We ran r²SCAN-D4//ωB97X-D3(BJ) on the dissociative attachment process e + SiH₃(NiPr₂) → H + SiH₂(NiPr₂)⁻ in the gas phase (remark: not checked against measurements) and found that its thermochemical threshold energy at 0 K is 2.60 eV.

When gaseous GeCl(NH2) (name: amidochlorogermanium) is calculated with ωB97M-V//ωB97X-D3(BJ), the change in the cation's energy on relaxing from the neutral's geometry is -0.44 eV and the change in the anion's energy on relaxing from the neutral's geometry is -0.43 eV.

We ran r²SCAN on r²SCAN+rVV10 geometries on intact adsorbed O3 on (2×2)-O/Ru(0001) (0.25 ML, hcp hollow) (coverage 0.99 × 10¹⁴ cm⁻²) (remark: at best metastable, as a reacted form is lower) and found that its work function with the adsorbate is 5.59 eV.

We ran transition-state theory on ωB97M(2)//PBE0-D3(BJ) on the gas-phase reaction ScCp3 + HF → ScCp2F + CpH (remark: not checked against measurements; the reactants first form a complex; the barrier from the reactants' complex may be much higher) and found that its log10 of the rate per molecule in s⁻¹ under 100 Pa of the co-reactant (400 °C) is 6.6.

When the reaction SiH2Cl2(g) + H* → SiH2Cl* + HCl(g) (exchange with a surface group; the two bonds swap partners) at a surface Ge atom on H-covered Ge(111) (1.25 nm² cell) is calculated with r²SCAN+rVV10 (remark: not checked against measurements), the adsorption energy before reaction (negative if bound) is -0.21 eV, the reaction energy (from the separated reactants to the separated products) is 0.53 eV, the reaction energy (from the separated reactants to the adsorbed products, before desorption) is 0.32 eV and the desorption energy of the gaseous product is 0.21 eV.

We ran DFT (r2SCAN) on an O atom (bonded to 2 In and 2 Zn; 3.43 Å from the defect) at interstitial H (charge +1; as a hydroxyl; nearest metals Zn at 2.6 Å, In at 2.6 Å, In at 2.7 Å, Zn at 2.9 Å and Zn at 3.1 Å) in InGaZnO₄ (amorphous, low density, 5.24 g/cm³) (remark: such values missed their lab check; a learned potential made the glass) and found that its quadrupole coupling C_Q of ¹⁷O is 2.09 MHz and its field-gradient asymmetry η is 0.55.

We ran CCSD(T)//PBE0-D3(BJ) on the gas-phase reaction InMe2(OiPr) + NH3 → InMe2(NH2) + iPrOH (remark: not checked against measurements; the saddle lies below the separated products; the reactants first form a complex; the barrier from the reactants' complex may be much higher) and found that its activation enthalpy at 298 K (one step, from separated reactants) is -31.6 kJ/mol.

When the etch step *OH + *OH → *O + H2O(g) (H2O forming from OH and a neighbouring OH; once the site has reacted with 2 HBr) on bare rutile TiO2(110) (1.15 nm² cell) is calculated with transition-state theory on r²SCAN+rVV10 (remark: not checked against measurements; sensitive to the slab's thickness; the initial surface may have a lower form; the products lie above the transition state), the log10 of the rate constant of crossing the barrier in s⁻¹ (25 °C) is -10.4, the log10 of the rate constant of crossing the barrier in s⁻¹ (250 °C) is -0.3 and the log10 of the rate constant of crossing the barrier in s⁻¹ (600 °C) is 5.0.

When Sb-doped Si (Fd-3m, 3.12 at.% substitutional Sb, 1.5×10²¹ cm⁻³) (periodically repeated neutral dopants, lattice constants fixed at the undoped r2SCAN values, no SOC) is calculated with DFT (r2SCAN) (remark: not checked against measurements), the dopant scattering potential for electrons (rms matrix element times cell volume, between states 1.15 Å⁻¹ apart and 0.13 eV from the band edge) is 34 eV Å³.

When P at an interstitial site (Pᵢ) in cristobalite-like GeSe₂ (I-42d) is calculated with r²SCAN+rVV10 (remark: this charge state isn't settled), the Bader charge of the P atom (defect charge -2) is -0.23 e.

When monoclinic P21/c ZrO₂ co-doped with Gd (12.5%) and Ta (12.5%) on the cation sublattice (unstressed, disorder represented by a single Zr₂₄Gd₄Ta₄O₆₄ quasirandom cell) is calculated with hybrid DFT (HSE06) (remark: not checked against measurements), the shortest edge of the pseudocubic cell is 5.172 Å, the middle edge of the pseudocubic cell is 5.225 Å and the longest edge of the pseudocubic cell is 5.350 Å.

We ran hybrid DFT (HSE06) on the vacancy-Sn pair (VGa–SnGa) in hexagonal GaN (total magnetic moment 2 μB for q = 0 and 1 μB for q = -1) (remark: such values missed their lab check) and found that its relaxation energy (charge 0, from the geometry of charge -1) is 0.58 eV, its Huang Rhys factor (charge 0, from the geometry of charge -1) is 14, its effective phonon energy (charge 0, along the 0/-1 configuration coordinate) is 36 meV, its relaxation energy (charge -1, from the geometry of charge 0) is 0.59 eV, its Huang Rhys factor (charge -1, from the geometry of charge 0) is 13 and its effective phonon energy (charge -1, along the 0/-1 configuration coordinate) is 38 meV.